When interstitial H near the interface of nitrided SiO2 on 4H-SiC(11-20) (3.8 Å into the 4H-SiC from interface 2, bonded to 1 C + 1 Si at charge +1, bonded to 3 Si at charge -1) is calculated with r2SCAN (remark: one site in one model; shallow levels aren't counted), the stable charge with the Fermi level at the VBM of 4H-SiC is 1 e and the stable charge with the Fermi level at the CBM of 4H-SiC is -1 e.